Q: What does r²SCAN give for MnPd3Ag4 [No. 71]?
A: The net magnetic moment is 0.59 μB per atom.

Task: estimate the r²SCAN+D3(BJ) result for Bi2SbTe3 [P-3m1] (-4.5% uniaxial strain along [0001], other dimensions held).
Answer: theoretical band gap 0.00 eV

Q: What does Stillinger-Weber (force field) give for ordered CdS0.8Te0.2 [No. 82]?
A: The volume is 26.5 Å³ per atom.

Q: What does GFN1-xTB (tight binding) give for NbTiMoS6 [P3m1] (-2% biaxial strain in the (0001) plane) (remark: doubtful: it relaxed to a cell whose proportions differ from the given one's by over 8%)?
A: The volume is 16.1 Å³ per atom.

Q: What does MS1 give for LiFeI4 [No. 10] (FM spin arrangement)?
A: The net magnetic moment is 0.83 μB per atom.

Q: What does r²SCAN+D3(BJ) give for C18H16N2O4 [No. 2] (remark: doubtful)?
A: The mean electron effective mass is 2.96 electron masses.

Task: estimate the r²SCAN result for Ti6InGaN2 [P4/mmm].
Answer: volume 14.2 Å³ per atom

Q: What does HSEsol give for PuIn2 [No. 65] ((100) plane strained biaxially by +1.5%) (remark: not the ground state; doubtful: the result may have an error that comes from the set-up or the analysis)?
A: The largest spin moment on one atom is 5.020 μB.

Task: estimate the PBEsol result for NbRu3 [No. 194].
Answer: volume 14.3 Å³ per atom

Task: estimate the r²SCAN result for Y2Zn17 [R-3m] (-1.2% biaxial strain in the (0001) plane).
Answer: density of states within about 0.4 eV of the Fermi level 0.220 states/eV per atom, energy relative to the unstrained cell 3.406 meV/atom and mean in-plane stress, positive in tension -2.696 GPa

Task: estimate the PBEsol result for BaPt3Si [No. 129].
Answer: lowest optical phonon at the zone centre (negative if imaginary) 62.64 cm⁻¹

Task: estimate the WC result for Li4Zn3 [No. 191].
Answer: bulk modulus 46 GPa